First-principles data

A nanosheet of tetragonal TlCuSe in #129 (2 monolayers) was studied in r2SCAN+rVV10, where its cleavage energy equals 0.4 J/m². Within rVV10, a nanosheet of rhombohedral SnAs in #160 (1-layer slab) is found to have a cleavage energy of 0.4 J/m². Within HSE06+D3, a sheet of Zr4SnSe10 in C2/m (1 layer) is found to have a cleavage energy of 0.2 J/m². Within rVV10, a nanosheet of monoclinic MgSnAt₄ in #12 (1-layer slab) is found to have a cleavage energy of 0.3 J/m². Within vdW-DF3-opt1, a nanosheet of rhombohedral HfPt₂S₆ in #148 (3 monolayers) is found to have a cleavage energy of 0.3 J/m². A nanosheet of trigonal HfSeTe in #164 (1-layer slab) was studied in rev-vdW-DF2, where its cleavage energy equals 0.3 J/m². Within r2SCAN+D3(BJ)-ATM+SOC, a nanosheet of triclinic NbS₂F₂ in #2 (1-layer slab) is found to have a cleavage energy of 0.2 J/m². Within r2SCAN+D3(BJ), a nanosheet of monoclinic InAlS₃ in #12 (2 monolayers) is found to have a cleavage energy of 0.3 J/m². Within r2SCAN+D3(BJ), a nanosheet of monoclinic Zr₂Se₃Te in #9 (1-layer slab) is found to have a cleavage energy of 0.3 J/m². Within PET-MAD-S 1.6+D3(BJ) (machine-learned potential), a sheet of NiO2 in P63mc (3 layers) is found to have a cleavage energy of 0.3 J/m². Within rVV10, a nanosheet of hexagonal In₂SeS in #186 (4 monolayers) is found to have a cleavage energy of 0.3 J/m². Within rVV10, a sheet of SnHfSe3 in P21/m (1 layer) is found to have a cleavage energy of 0.3 J/m². A nanosheet of monoclinic RhGaSe₃ in #11 (3 monolayers) was studied in HSE06+D3, where its cleavage energy equals 0.2 J/m². A sheet of InSb3STe5 in Cm (3 layers) was studied in rVV10, where its cleavage energy equals 0.4 J/m². Within rVV10, a sheet of CuGeO3 in C2/m (1 layer) (remark: not the ground state) is found to have a cleavage energy of 0.5 J/m². Within r2SCAN+D3(BJ), a sheet of LaAuSTe in R-3m (1 layer) is found to have a cleavage energy of 0.4 J/m². A nanosheet of monoclinic PbMn₂Br₆ in #12 (2 monolayers) was studied in DFT-LDA, where its cleavage energy equals 0.1 J/m². Within PET-OMat-S+D3(BJ) (machine-learned potential), a nanosheet of monoclinic Bi₅SbS₄Te₅ in #8 (1-layer slab) is found to have a cleavage energy of 0.4 J/m². A sheet of Mo3S2Se4 in Cm (1 layer) was studied in rVV10, where its cleavage energy equals 0.5 J/m². Within MACE-MPA-0+D3(BJ) (machine-learned potential), a nanosheet of monoclinic InAlCl₆ in #5 (2 monolayers) is found to have a cleavage energy of 0.2 J/m². A nanosheet of monoclinic InGa₃Se₃S in #6 (2 monolayers) was studied in HSE06+D3, where its cleavage energy equals 0.2 J/m². A nanosheet of rhombohedral TeSe₂ in #166 (1-layer slab) was studied in rVV10, where its cleavage energy equals 0.4 J/m². Within HSE06+D3, a nanosheet of monoclinic ScSbSeTe₂ in #12 (1-layer slab) is found to have a cleavage energy of 0.2 J/m². A nanosheet of monoclinic Sn₃O₄ in #14 (2 monolayers) was studied in PET-OMAD-S+D3(BJ) (machine-learned potential), where its cleavage energy equals 0.7 J/m².